Computed values

[r2SCAN+U] Bi₅FeTi₃O₁₅ in Cm: net magnetic moment = 0.0 μB per atom
[DFT (r2SCAN)] MoCo4Ni15 in P4/mmm: net magnetic moment = 0.0 μB per atom
[DFT (r2SCAN)] EuNi₁₂B₆ in R-3m: net magnetic moment = 0.0 μB per atom
[DFT (r2SCAN)] CuSeF₆ in P-1: net magnetic moment = 0.0 μB per atom
[r2SCAN+rVV10] C14H20CuN4O12Zn in P-1: net magnetic moment = 0.0 μB per atom
[DFT (r2SCAN)] MnAl₂Ge in Cmcm: net magnetic moment = 0.0 μB per atom
[r2SCAN+U+rVV10] KCu2FeCl6 in P-1: net magnetic moment = 0.5 μB per atom
[DFT (r2SCAN)] V₄Ga₃Al in Pm: net magnetic moment = 0.0 μB per atom